Computed values

Within r2SCAN+SOC, a (010)-oriented surface of orthorhombic TiTaSi4 (#38) (d_slab = 7.1 Å) is found to have a work function Φ of 4.76 eV.
The (100) surface of ZrTiGe2Si2 (C2) (8.7 Å film) was studied in r²SCAN, where its work function Φ equals 4.04 eV.
A sheet of HfTe2 was studied in r2SCAN+rVV10 (remark: doubtful), where its work function Φ equals 4.75 eV.
The (001) surface of rock-salt YSb (Fm-3m) (18.3 Å film) was studied in PBEsol, where its work function Φ equals 4.25 eV.
A (001) film of TaC (about 9 Å thick, with Ti for the outermost Ta) was studied in LDA, where its work function Φ equals 4.40 eV.
A nanosheet of rhombohedral ScSbSe2Te (#160) (2-layer-thick film) was studied in rev-vdW-DF2 (remark: doubtful), where its work function Φ equals 6.31 eV.
Within r²SCAN, a (100)-oriented surface of tetragonal NiPb3P4 (#121) (d_slab = 11.9 Å) is found to have a work function Φ of 4.33 eV.
Within PBEsol, a (11-20)-oriented surface of rhombohedral Ti2CoCuSb2 (#160) (d_slab = 4.2 Å) is found to have a work function Φ of 4.33 eV.
Within PBE, a (100)-oriented surface of monoclinic W4Re (#12) (d_slab = 19.4 Å) is found to have a work function Φ of 4.34 eV.
Within PBEsol, a (11-20)-oriented surface of trigonal NiAuCu2In2 (#156) (d_slab = 4.4 Å) is found to have a work function Φ of 4.43 eV.
Within LDA, the (010) surface of Fe3Co (Cmmm) (4.0 Å film) is found to have a work function Φ of 5.07 eV.
Within WC, a (110) film of MnNi2 (about 8 Å thick, with Fe for the outermost Ni) is found to have a work function Φ of 4.19 eV.
Nb substituting for Hf (next to 2 S, 2 Se and 2 Te) in a sheet of Hf2SSe2Te (25% Nb) was studied in r2SCAN+rVV10 (remark: doubtful), where its work function Φ equals 4.96 eV.
A neutral V_Se center in a sheet of GeSSe (-1% in-plane biaxial strain, 36-atom supercell) was studied in PBEsol (remark: doubtful), where its work function Φ equals 5.20 eV.
Within PBE, a (001)-oriented surface of tetragonal CoGa2 (#123) (d_slab = 22.8 Å) is found to have a work function Φ of 4.17 eV.
Within LDA, a sheet of GeCrTe3 is found to have a work function Φ of 4.95 eV.